formula	case	method	remark	result
reaction Hf(N(CH3)2)4(NH)* + H* → Hf(N(CH3)2)3(NH)* + HN(CH3)2* on Hf/N-terminated HfN(100)	-	rev-vdW-DF2	this method puts whole depositions too far uphill	surface reaction energy ΔE, each adsorbate in its own cell 0.18 eV
hydroxylated monoclinic HfO2(-111) surface with terminal and bridging OH densities of 2.3 and 2.3 nm⁻², respectively	reaction O-Si(OEt)3* + H2O → O-Si(OH)(OEt)2* + EtOH (co-reactant's ligand exchange; following O-H* + Si(OEt)4 → O-Si(OEt)3* + EtOH; the grafted Si is bonded to two O of the surface), 1.31 nm² cell	ωB97M-V//r2SCAN+rVV10	not checked against measurements; other bonds change too	reaction energy from separated reactants to separated products 0.36 eV; reaction energy from separated reactants to adsorbed products, before desorption -0.06 eV; desorption energy of the gaseous product 0.42 eV
dissociation of adsorbed SiH3CH3 into adsorbed CH3 and SiH3 on Si-terminated Mo3Si(110) with 8.9 preadsorbed Cl atoms per nm²	1.35 nm² cell	r2SCAN+rVV10//rev-vdW-DF2	not checked against measurements; the layer rearranges into a higher form than its reference, and a lower one may exist	surface reaction energy ΔE, each adsorbate in its own cell 1.64 eV
CH3C(C)NC(CH2)NC(CH2)CH2* → CH3C(C)NCCH2* + CH2C(CH2)N* on the Al/Cu-terminated η2-CuAl(001) surface, indexed with b < c < a	-	rev-vdW-DF2	not checked against measurements	surface reaction energy ΔE, each adsorbate in its own cell -0.60 eV
otherwise bare β2(2×4)-reconstructed GaAs(001) surface	reaction Al(CH3)2* → AlCH3* + CH3* (decomposition of an adsorbed fragment; the group's CH3 moves to a surface Ga atom that is two bonds from its site, and its Al atom bonds to a surface As atom that is bonded to its site) at a threefold atom at the trench's edge and the dimer atom that it bears (Ga-CH3 and As-Al(CH3)2), 2.55 nm² cell	ωB97M-V//r2SCAN+rVV10	not checked against measurements; the surface rearranged as it relaxed	net energy change on reaction, ΔE 0.55 eV
SiOCN (amorphous, 11 at% H, model formula Si40O40N18C10H14)	reaction Si-C + HCl → Si-Cl + H-C of one molecule with one Si-C bond, mean over 3 typical bonds	r2SCAN on r2SCAN+rVV10 geometries	the same calculation in r2SCAN+rVV10 missed its lab check on reaction energies; the glass is a bond-switching model; many such bonds gave no path	ΔEr with respect to the isolated gas molecule and the empty glass host (exothermic if < 0) 0.08 eV
the reaction AlH2(Cp)* → AlH(Cp)* + H* on Al/Cu-terminated θ-CuAl2(101)	-	rev-vdW-DF2	this method puts whole depositions too far uphill	surface reaction energy ΔE, each adsorbate in its own cell -0.27 eV
decomposition of surface-bound CF3CHO to surface-bound CF3CO and H on Ir(111) with 2.9 coadsorbed I atoms per nm²	1.03 nm² cell	r2SCAN+rVV10//rev-vdW-DF2	not checked against measurements	surface reaction energy ΔE, each adsorbate in its own cell -0.58 eV
reaction HCOOH* → HCO* + OH* on Ru(0001) precovered with 1.3 cod per nm²	1.59 nm² cell, cod: 1,5-cyclooctadiene	rev-vdW-DF2	not checked against measurements	surface reaction energy ΔE, each adsorbate in its own cell -0.51 eV
step Si3H8* + F* → SiH3SiH2SiH2* + HF* on the C54 TiSi2(131) surface terminated by Si/Ti (setting a < b < c)	-	r2SCAN+rVV10//rev-vdW-DF2	not checked against measurements; a bond is so stretched that an adsorbate may be little more than its pieces	surface reaction energy ΔE, each adsorbate in its own cell 0.92 eV
amorphous-phase LaAlO3	reaction La-O + CH3OH → La-OCH3 + H-O of one molecule with one La-O bond, at one 2.79 Å bond picked for a low transition state, with the attacked La bonded to 6 O, and the leaving O to 4 La at angles of 87°, 127° and 130° to the bond	rev-vdW-DF2 on r2SCAN+rVV10 geometries	the same calculation in r2SCAN+rVV10 missed its lab check on reaction energies; a learned potential made the glass; other bonds change too; the search is unsure in glasses with a metal; the molecule falls apart with no barrier; the attacked bond doesn't fully break	ΔEr with respect to the isolated gas molecule and the empty glass host (exothermic if < 0) -0.72 eV
β-Si3N4(0001) with a mixed termination of 6.0 NH and 6.0 Cl per nm²	etch step (*N)2(*NH)SiCl + HF(g) + NH3(g) → (*N)2SiClF + *NH2 + NH3(g) (HF breaking the Si-N back bond (to *NH), with NH3 as the proton's relay), 1.50 nm² cell	r2SCAN+rVV10	not checked against measurements; other bonds change too; the path runs on past a lower adduct	reaction energy from separated reactants to separated products 1.29 eV; reaction energy from separated reactants to adsorbed products 1.07 eV; desorption energy of the gas-phase product 0.23 eV
reaction C2* → 2 C* on Mo/Si-terminated tetragonal MoSi2(110)	-	optB88-vdW//rev-vdW-DF2	not checked against measurements	surface reaction energy ΔE, each adsorbate in its own cell -0.39 eV
Al2O3 (amorphous, clean surface)	etch step (*Br)(*O)(*OH)2AlBr2 → the surface without it + AlBr3(g) (AlBr3 leaving; once the site has reacted with 3 HBr), at the Al that starts bonded to O at 1.86, O at 1.92, O at 1.96, Br at 2.42, Br at 2.60 and Br at 2.65 Å, whose 1.92 Å bond breaks, whose 1.86 Å bond breaks, whose 1.96 Å bond breaks, 1.11 nm² cell	RPBE//r2SCAN+rVV10	not checked against measurements; one patch of a glass that a learned potential made	reaction energy to separated products 0.94 eV
carbon-depositing step CHCCHCH(O)CCHC* → CHCCH(O)CHCCH* + C* on the (100) face of rhodium	-	r2SCAN+rVV10//rev-vdW-DF2	not checked against measurements	surface reaction energy ΔE, each adsorbate in its own cell -1.11 eV
dissociation of adsorbed CHNH into CNH* and H* on Al-terminated NiAl(100)	-	rev-vdW-DF2	not checked against measurements	surface reaction energy ΔE, each adsorbate in its own cell 0.52 eV